Computed values

| Crystal | Symmetry | System | Method | Remark | Isotropic hyperfine parameter A$_{iso}$ of ¹⁴N [MHz] | ¹⁴N dipolar HFCC A$_{dip}$ (A∥ = A$_{iso}$ + 2A_dip) [MHz] | Quadrupolar coupling constant C$_{Q}$ for nitrogen-14 [MHz] | Spin density integrated over the atom's Voronoi cell [electrons] |
|---|---|---|---|---|---|---|---|---|
| β-Si$_{3}$N$_{4}$ | P6$_{3}$/m, hexagonal | defect pair of a P-for-Si substitution and a B-for-Si substitution, charge -1, spin 1/2, about C1 symmetry, nucleus: N with 1 P at 1.72 Å and 2 Si at 1.74 to 1.75 Å, 1.72 Å from the atom with the most spin | DD-PBE0 on HSE06 geometries | this charge is never the stable one | 26.6 | 3.15 | -3.21 | 0.075 |